First-principles data

| crystal | space group | case | functional | E_strained − E_unstrained [meV atom⁻¹] | mean in-plane stress (negative in compression) [GPa] |
|---|---|---|---|---|---|
| ScAl₃N₄ | R3m, no. 160 | (0001)-plane biaxial strain: +0.75% | vdW-DF | 1.567 | 2.776 |